Task: estimate the hybrid DFT (HSE06) result for interstitial-type O defect near the boundary of non-crystalline La$_{2}$O$_{3}$ on non-crystalline SiO$_{2}$ (2.7 Å into the amorphous La$_{2}$O$_{3}$ layer from interface #1, charge-0 geometry bonded to 2 La + 1 O, charge--2 geometry bonded to 3 La + 1 Si) (remark: one site in one model; includes a wider rearrangement of the stack; the defect moves or rebonds away from this site; not converged with the cell's size; this method missed its lab check; includes rebonding).
Answer: offset ΔQ of the potential energy minima in the configuration coordinate diagram, 0/-2 12.1 amu^½ Å

Q: What does ωB97M-V//ωB97X-D3(BJ) give for the gas-phase dissociative ionization e⁻ + AsMe2(tBu) → AsMe(tBu)⁺ + CH3 + 2 e⁻ (remark: not checked against measurements)?
A: The thermochemical reaction threshold ΔE(0 K) is 10.03 eV.

Task: estimate the PBEsol + harmonic transition-state theory on rescaled r²SCAN geometries and vibrations result for diffusion of interstitial C in TaN (tantalum(III) nitride) [P-62m] (C sitting on an N site, N displaced, slowest direction, in-plane (001)) (remark: not checked against measurements; the lowest interstitial has a host atom off its site, which may take a high barrier to reach; in the undisturbed crystal it would dissolve less, bind to vacancies much more strongly and perhaps move faster; one saddle of the network is mostly a move of host atoms, with an assumed prefactor; a lower path may have been missed; most of the impurity would be trapped at vacancies, so a measured diffusivity would be lower; reaching this path from the most stable site may cost more).
Answer: log10 of the diffusion coefficient in m²/s at 100 °C -71.4, log10 of the diffusion coefficient in m²/s at 400 °C -42.3, log10 of the diffusion coefficient in m²/s at 800 °C -28.9, Arrhenius activation energy E$_{a}$ of diffusion at 400 °C 4.83 eV and log₁₀ of the diffusivity prefactor in m²/s at 400 °C -6.1

Task: estimate the PBE0-D3(BJ)/SMD//B3LYP-D4 with no outer waters result for the aqueous conversion of [Sc(C4H5O6)(H2O)6]²⁺ (dodecahedral, singlet, ligand bound by 1 alcohol OH and 1 carboxyl O, protonated at alcohol O, carboxyl O and coordinated alcohol O) to [Sc(C4H5O6)(H2O)5]²⁺ (square antiprismatic, singlet, ligand bound by 1 alcohol OH and 2 carboxyl O, protonated at alcohol O, carboxyl O and coordinated alcohol O) (balanced by liquid water; ligand, in any protonation state: L-tartrate) (remark: not checked against measurements).
Answer: standard free energy change ΔG° at 25 °C -0.4 kJ/mol

Task: estimate the DFT (r2SCAN) result for a Zn atom (bonded to 4 O; 2.58 Å from the defect) at interstitial H (charge -1; as a hydroxyl; nearest metals Zn at 2.6 Å, Zn at 2.7 Å, Ga at 2.7 Å, In at 2.8 Å and Ga at 2.9 Å) in a-InGaZnO (In:Ga:Zn = 1:3:2) (remark: such values missed their lab check; a learned potential made the glass; metals trap two of the electrons, and in HSE06 such forms are almost never as stable as charge +1).
Answer: ⁶⁷Zn quadrupole coupling constant (C_Q) 29.3 MHz and asymmetry η$_{Q}$ of the quadrupole coupling tensor 0.24

Q: What does hybrid DFT (HSE06) give for an Ag substitutional on Hf (AgHf) in ordered Hf$_{0.5}$Zr$_{0.5}$O$_{2}$ [Pc] (polar orthorhombic phase, Hf and Zr in alternate (001) planes, charge +1, spin 1, about C1 symmetry, nucleus: O with 2 Hf at 2.13 to 2.30 Å, 2 Zr at 2.15 to 2.30 Å and 1 O at 2.35 Å, 2.35 Å from the atom with the most spin) (remark: a lower, rearranged state exists)?
A: The l = 1 component of the spin population in the atom's PAW sphere is 0.115 electrons.

Q: What does r²SCAN+rVV10 give for the etch step (*O)HfF3 + H2O(g) → *OH + HfF3(OH)(g) (H2O breaking the last Hf-O back bond; once the site has reacted with 2 HF; Hf in place of the reacting Si atom; the site also has a dative bond to *OH) on (101)-oriented α-cristobalite SiO$_{2}$ with 4.9 single surface silanol groups per square nanometer (lateral cell size: 1.63 nm²) (remark: the reference surface relaxed to a lower form; the saddle covers only part of the step; so low a frequency is only rough)?
A: The lower-bound value of the transition structure's imaginary frequency is 151 cm⁻¹.

Task: estimate the harmonic transition-state theory on RPBE//rev-vdW-DF2 result for the surface reaction CHCHO* + O* ⟶ CHCO* + OH* on the Rh(100) slab.
Answer: base-10 logarithm of the per-site forward rate constant in s⁻¹ at 200 °C and unit coverages -1.9, base-10 logarithm of the per-site forward rate constant in s⁻¹ at 300 °C and unit coverages 0.7, base-10 logarithm of the per-site forward rate constant in s⁻¹ at 400 °C and unit coverages 2.5 and log10 of the reverse rate coefficient in s⁻¹ per surface site at 300 °C, for unit coverages of the reacting species -4.2